rhombohedral Li6UO6 [R-3m, no. 166] by r2SCAN -> Frohlich constant for electrons 9.24, average LO phonon energy 89 meV
hexagonal V2Cu3Sb4 [P6_3/mmc, no. 194] by r2SCAN -> upper limit of the phonon spectrum 307 cm^-1, centroid of the phonon DOS 145 cm^-1, Debye temperature from the mean phonon frequency 278 K, width of the largest phonon bandgap 0 cm^-1, zero-point vibrational energy (ZPVE) 27.0 meV/atom, specific heat at constant volume at 298 K 0.274 J/g·K
tetragonal LaYZn2As2O2 [P4mm, no. 99] by r2SCAN -> largest linear electro-optic coefficient 1.70 pm/V, maximum n³r 33.2 pm/V, maximum electro-optic figure of merit n³r/ε (ε along the field) 1.74 pm/V
tetragonal SrIr2As2 [I4/mmm, no. 139] by r2SCAN -> axial strain ε_a (%) at a volume strain of 1% 0.18, relative change in cell parameter c (%) for a relative volume change of 1% 0.64
double perovskite Eu2HoTaO6 by r2SCAN -> 1D u_rms(Eu) at 298 K 0.085 angstrom, 1D u_rms(Ho) at 298 K 0.063 angstrom, 1D u_rms(Ta) at 298 K 0.058 angstrom, 1D u_rms(O) at 298 K 0.089 angstrom
monoclinic Ca4Hf4O11 [Pm, no. 6], n-type conduction by HSE06+SOC -> 600 K Seebeck coefficient when doped to 1e+18 carriers per cubic centimeter -596 μV K⁻¹, 600 K Seebeck coefficient when doped to 1e+19 carriers per cubic centimeter -399 μV K⁻¹, 600 K Seebeck coefficient when doped to 1e+20 carriers per cubic centimeter -210 μV K⁻¹, 600 K Seebeck coefficient when doped to 1e+21 carriers per cubic centimeter -78 μV K⁻¹
Zr2V3Ru [P63/mmc] by r2SCAN (remark: without LO-TO splitting) -> highest Γ-point phonon frequency 322 cm^-1
hexagonal AuAlS2 [P6_3/mmc, no. 194], valence-band holes by HSE06+SOC -> 600 K Seebeck coefficient when doped to 1e+18 carriers per cubic centimeter 724 μV K⁻¹, 600 K Seebeck coefficient when doped to 1e+19 carriers per cubic centimeter 527 μV K⁻¹, 600 K Seebeck coefficient when doped to 1e+20 carriers per cubic centimeter 332 μV K⁻¹, 600 K Seebeck coefficient when doped to 1e+21 carriers per cubic centimeter 166 μV K⁻¹
monoclinic double perovskite Sr2InNbO6, n-type conduction by HSE06+SOC -> 300 K Seebeck coefficient when doped to 1e+18 carriers per cubic centimeter -541 μV K⁻¹, 300 K Seebeck coefficient when doped to 1e+19 carriers per cubic centimeter -348 μV K⁻¹, 300 K Seebeck coefficient when doped to 1e+20 carriers per cubic centimeter -188 μV K⁻¹, 300 K Seebeck coefficient when doped to 1e+21 carriers per cubic centimeter -101 μV K⁻¹
trigonal ordered Mg0.125Zn0.875O [P3m1, no. 156] by r2SCAN -> Frohlich constant for electrons 0.854, electron polaron stabilization energy 62 meV, electron polaron effective mass 0.27 m_0, Fröhlich polaron coupling constant for holes 2.26, E_b (hole polaron) 166 meV, polaron effective mass m_p* (holes) 3.2 m_0
orthorhombic Mg3Fe2O7 [Cmc2_1, no. 36], at 600 K by r2SCAN+U -> intragranular κ_lat along the a axis (grain size 100 nm) 2.2 W m-1 K-1, b-axis lattice thermal conductivity of a single 100 nm grain 2.4 W m-1 K-1, single-grain lattice thermal conductivity κ_l (c axis, 100 nm grain) 2.2 W m-1 K-1
hexagonal PrCuSn [P6_3/mmc, no. 194], n-type conduction by HSE06 -> peak thermoelectric power factor per relaxation time at room temperature 1.9 ×10¹⁰ W/(m K² s), peak thermoelectric power factor per relaxation time at 600 K 5.9 ×10¹⁰ W/(m K² s), peak thermoelectric power factor per relaxation time at 900 K 11 ×10¹⁰ W/(m K² s)
cubic TaRuAs [F-43m, no. 216] by r2SCAN (remark: signs depend on the cell's orientation) -> ionic contribution to the Pockels coefficient r41 -1.15 pm/V
wurtzite LiI by r2SCAN+rVV10 -> energy above hull (E_hull) 0.0 meV/atom, cohesive energy per atom 2.90 eV per atom, theoretical density 3.46 g/cm3, spin-orbit-corrected formation energy per atom -1.349 eV per atom [experiment: LiI (B1, Fm-3m): density 4.06 g/cm³; LiI (Fm-3m): cohesive energy 2.8 eV per atom (from formation heats), formation enthalpy -64.8 kcal/mol (single crystal, 298 K)]
LaCuMgTe3 [P21/m] by r2SCAN and r2SCAN+rVV10 -> static ε_r 18.6
CuGa3As2Se2 [P-4m2], holes by HSE06+SOC -> 900 K Seebeck coefficient when doped to 1e+18 carriers per cubic centimeter 624 μV K⁻¹, 900 K Seebeck coefficient when doped to 1e+19 carriers per cubic centimeter 462 μV K⁻¹, 900 K Seebeck coefficient when doped to 1e+20 carriers per cubic centimeter 272 μV K⁻¹, 900 K Seebeck coefficient when doped to 1e+21 carriers per cubic centimeter 120 μV K⁻¹
monoclinic LaP5 [P2_1/m, no. 11], valence-band holes by HSE06+SOC -> peak thermoelectric power factor per relaxation time at room temperature 6.8 ×10¹⁰ W/(m K² s), peak thermoelectric power factor per relaxation time at 600 K 19 ×10¹⁰ W/(m K² s), peak thermoelectric power factor per relaxation time at 900 K 28 ×10¹⁰ W/(m K² s)
SrZr(PO4)2 [P-1], at 600 K by r2SCAN -> 50% thermal conductivity accumulation frequency at 100 nm grain size 63 cm^-1, 90% thermal conductivity accumulation frequency at 100 nm grain size 550 cm^-1
cubic double perovskite Sr2CrTaO6 by HSE06 -> ion-clamped dielectric constant 4.42, index of refraction (n) 2.10, optical birefringence 0.000, R (below E_g) 0.126, electronic polarisability 15.7 Å³ per formula unit
LiSr2(CN2)I3 [Fd-3m], at 300 K by r2SCAN -> phonon thermal conductivity 0.71 W m-1 K-1, isotopically pure κ_ph 0.71 W m-1 K-1, lattice thermal conductivity including grain-boundary scattering (100 nm grains) 0.64 W m-1 K-1, thermal diffusivity α (lattice only) 0.50 mm²/s, volumetric heat capacity at constant volume 1.41 MJ/(m³ K), anharmonic linewidth/frequency (heat-capacity-weighted, %) 7.2
hexagonal MoSeS [P-6m2, no. 187] by r2SCAN+rVV10 -> Mo-projected mean phonon frequency 239 cm^-1, Se-projected mean phonon frequency 195 cm^-1, S-projected mean phonon frequency 311 cm^-1
trigonal Li2GeF6 [P321, no. 150] by r2SCAN -> powder SHG coefficient 0.01 pm/V, maximum second-order NLO coefficient d for co-polarized fundamental and SH waves 0.01 pm/V, Miller's delta 0.007 pm/V
NaTl-type NaIn by r2SCAN+SOC (remark: The undoped crystal's own electrons and holes change the coefficient by 10 μV/K or more up to 10²¹ per cm³ at 300 K, up to 10²¹ at 600 K and up to 10²¹ at 900 K, and the second set's often at heavier doping and lower temperature too. Those values, of which some even have their sign reversed, hang on the overlap, and on giving electrons and holes the same relaxation time. r2SCAN can close a real gap. HSE06 gives these bands no gap) -> undoped electrical conductivity over relaxation time at room temperature 160 ×10¹⁸ per Ω m s, undoped electrical conductivity over relaxation time at 600 K 160 ×10¹⁸ per Ω m s, undoped electrical conductivity over relaxation time at 900 K 170 ×10¹⁸ per Ω m s
pyrochlore Hg2Ni2SF6 by r2SCAN+U and HSE06 (remark: has imaginary modes) -> ion-clamped dielectric constant 3.38, index of refraction (n) 1.84, optical birefringence 0.000, R (below E_g) 0.087, electronic polarisability 16.3 Å³ per formula unit, highest polar longitudinal optical phonon frequency 430 cm^-1